Within ωB97M-V//ωB97X-D3(BJ), the gas-phase reaction V(NH2)4⁻ → V(NH2)3 + NH2⁻ (remark: not checked against measurements) is found to have an energy change on dissociation at 0 K of 3.24 eV.
Within r2SCAN+rVV10, an isolated Ru adatom on one Au layer pseudomorphic with W(110) (remark: the added element's arrangement is assumed) is found to have a nearest-neighbor Au distance at the lowest-energy site of 2.61 Å, a zad − z_top(clean) at the lowest-energy site of 1.88 Å, a Bader charge at the most stable site of 0.35 e and an unsigned Hirshfeld spin moment of the adatom in its ground-state adsorption site of 2.72 μ_B.